- Cs2AcPuO6 (No. 225): r2SCAN+U n(Cs 5p) per atom summed over filled states 5.8, occupied Cs 5p band center relative to the valence band maximum -6.53 eV, n(Ac 6d) per atom summed over filled states 1.1, occupied Ac 6d band center relative to the valence band maximum -2.66 eV, n(Ac 5f) per atom summed over filled states 0.5, occupied Ac 5f band center relative to the valence band maximum -2.11 eV
- C4H8Br4O2Sn (No. 60): r2SCAN+rVV10 n(Sn 5s) per atom summed over filled states 1.1, occupied Sn 5s band center relative to the valence band maximum -7.47 eV, n(Sn 5p) per atom summed over filled states 1.2, occupied Sn 5p band center relative to the valence band maximum -3.09 eV, n(H 1s) per atom summed over filled states 0.7, occupied H 1s band center relative to the valence band maximum -5.04 eV
- Ba2AgGa3 (No. 69): DFT (r2SCAN) n(Ba 5p) per atom summed over filled states 6.0, normalized first moment of the occupied Ba 5p projected density of states about E_F -13.81 eV, n(Ag 4d) per atom summed over filled states 9.8, normalized first moment of the occupied Ag 4d projected density of states about E_F -4.91 eV, n(Ga 4s) per atom summed over filled states 1.3, normalized first moment of the occupied Ga 4s projected density of states about E_F -6.12 eV
- Mg2Nb2O7 (No. 12): DFT (r2SCAN) n(Nb 4d) per atom summed over filled states 2.6, occupied Nb 4d band center relative to the valence band maximum -3.38 eV, n(O 2p) per atom summed over filled states 5.0, occupied O 2p band center relative to the valence band maximum -2.07 eV
- LiBaAlF6 (No. 14): DFT (r2SCAN) n(Ba 5p) per atom summed over filled states 5.9, occupied Ba 5p band center relative to the valence band maximum -8.34 eV, n(Al 3p) per atom summed over filled states 0.5, occupied Al 3p band center relative to the valence band maximum -2.73 eV, n(F 2p) per atom summed over filled states 5.8, occupied F 2p band center relative to the valence band maximum -1.39 eV
- SrMgAsBr (No. 166): r2SCAN+rVV10 n(As 4s) per atom summed over filled states 1.8, occupied As 4s band center relative to the valence band maximum -9.56 eV, n(As 4p) per atom summed over filled states 5.0, occupied As 4p band center relative to the valence band maximum -1.40 eV, n(Br 4p) per atom summed over filled states 5.7, occupied Br 4p band center relative to the valence band maximum -2.91 eV
- Cs2BaZnBi2 (No. 26): r2SCAN+rVV10 n(Bi 6s) per atom summed over filled states 1.8, normalized first moment of the occupied Bi 6s projected density of states about E_F -10.29 eV, n(Bi 6p) per atom summed over filled states 4.7, normalized first moment of the occupied Bi 6p projected density of states about E_F -1.53 eV
- K3PmSm2O6 (No. 12): DFT (r2SCAN) n(O 2p) per atom summed over filled states 5.0, occupied O 2p band center relative to the valence band maximum -0.94 eV
- La2RuPt (No. 123): DFT (r2SCAN) n(La 5d) per atom summed over filled states 2.1, normalized first moment of the occupied La 5d projected density of states about E_F -2.48 eV, n(La 4f) per atom summed over filled states 0.2, normalized first moment of the occupied La 4f projected density of states about E_F -1.81 eV, n(Ru 4d) per atom summed over filled states 7.4, normalized first moment of the occupied Ru 4d projected density of states about E_F -1.53 eV
- PtIr2Te6 (No. 12): r2SCAN+rVV10 n(Te 5p) per atom summed over filled states 4.0, normalized first moment of the occupied Te 5p projected density of states about E_F -4.15 eV
- Sr3AlTi2O9 (P-3m1): DFT (r2SCAN) n(Al 3p) per atom summed over filled states 0.6, normalized first moment of the occupied Al 3p projected density of states about E_F -3.79 eV, n(Ti 3d) per atom summed over filled states 2.0, normalized first moment of the occupied Ti 3d projected density of states about E_F -3.18 eV, n(O 2p) per atom summed over filled states 5.1, normalized first moment of the occupied O 2p projected density of states about E_F -2.14 eV
- ErPdSb (No. 216): DFT (r2SCAN) n(Sb 5p) per atom summed over filled states 3.7, occupied Sb 5p band center relative to the valence band maximum -3.36 eV
- YRh4Sn6 (No. 121): DFT (r2SCAN) n(Sn 5p) per atom summed over filled states 2.5, normalized first moment of the occupied Sn 5p projected density of states about E_F -3.64 eV
- Li2CaMoF8 (No. 82): r2SCAN+U n(Mo 4d) per atom summed over filled states 3.4, occupied Mo 4d band center relative to the valence band maximum -3.95 eV, n(F 2p) per atom summed over filled states 5.7, occupied F 2p band center relative to the valence band maximum -4.01 eV
- HfVSb (No. 139): DFT (r2SCAN) n(Hf 5d) per atom summed over filled states 3.3, normalized first moment of the occupied Hf 5d projected density of states about E_F -2.50 eV, n(V 3d) per atom summed over filled states 4.0, normalized first moment of the occupied V 3d projected density of states about E_F -1.64 eV, n(Sb 5s) per atom summed over filled states 1.4, normalized first moment of the occupied Sb 5s projected density of states about E_F -10.89 eV
- Sc2HfPd3 (No. 65): DFT (r2SCAN) n(Sc 3d) per atom summed over filled states 1.7, normalized first moment of the occupied Sc 3d projected density of states about E_F -2.32 eV, n(Hf 5d) per atom summed over filled states 2.9, normalized first moment of the occupied Hf 5d projected density of states about E_F -2.97 eV, n(Pd 4d) per atom summed over filled states 9.2, normalized first moment of the occupied Pd 4d projected density of states about E_F -3.84 eV
- RbTlMgF6 (No. 74): DFT (r2SCAN) n(Rb 4p) per atom summed over filled states 6.0, occupied Rb 4p band center relative to the valence band maximum -7.44 eV, n(Tl 6s) per atom summed over filled states 0.6, occupied Tl 6s band center relative to the valence band maximum -4.73 eV, n(Tl 6p) per atom summed over filled states 0.5, occupied Tl 6p band center relative to the valence band maximum -2.53 eV
- antimony sulfobromide (SbSBr) (No. 62): r2SCAN+rVV10 n(Sb 5s) per atom summed over filled states 1.9, occupied Sb 5s band center relative to the valence band maximum -7.71 eV, n(Sb 5p) per atom summed over filled states 2.3, n(S 3p) per atom summed over filled states 4.5, occupied S 3p band center relative to the valence band maximum -2.52 eV, n(Br 4p) per atom summed over filled states 5.4
- Sc3IrGa3 (No. 12): DFT (r2SCAN) n(Ga 4p) per atom summed over filled states 2.5, normalized first moment of the occupied Ga 4p projected density of states about E_F -2.46 eV
- LaIr2Zn4 (No. 136): DFT (r2SCAN) n(Zn 3d) per atom summed over filled states 10, normalized first moment of the occupied Zn 3d projected density of states about E_F -7.30 eV
- ZrNbW6 (No. 123): DFT (r2SCAN) n(Zr 4d) per atom summed over filled states 3.3, normalized first moment of the occupied Zr 4d projected density of states about E_F -2.20 eV, n(Nb 4d) per atom summed over filled states 4.3, normalized first moment of the occupied Nb 4d projected density of states about E_F -2.37 eV, n(W 5d) per atom summed over filled states 4.9, normalized first moment of the occupied W 5d projected density of states about E_F -2.34 eV
- NbNi2B2 (No. 36): DFT (r2SCAN) n(Nb 4d) per atom summed over filled states 4.1, normalized first moment of the occupied Nb 4d projected density of states about E_F -3.14 eV, n(Ni 3d) per atom summed over filled states 8.7, normalized first moment of the occupied Ni 3d projected density of states about E_F -2.73 eV, n(B 2p) per atom summed over filled states 2.7, normalized first moment of the occupied B 2p projected density of states about E_F -4.47 eV
- C9H16ClNO5 (No. 2): r2SCAN+rVV10 n(C 2p) per atom summed over filled states 2.7, occupied C 2p band center relative to the valence band maximum -4.99 eV, n(H 1s) per atom summed over filled states 0.5, occupied H 1s band center relative to the valence band maximum -6.63 eV, n(O 2p) per atom summed over filled states 4.8, occupied O 2p band center relative to the valence band maximum -4.62 eV
- Cs2TeI2Br4 (No. 139): r2SCAN+rVV10 n(Cs 5p) per atom summed over filled states 6.0, occupied Cs 5p band center relative to the valence band maximum -7.38 eV, n(Te 5s) per atom summed over filled states 2.0, occupied Te 5s band center relative to the valence band maximum -11.20 eV, n(Te 5p) per atom summed over filled states 3.0, n(I 5p) per atom summed over filled states 5.4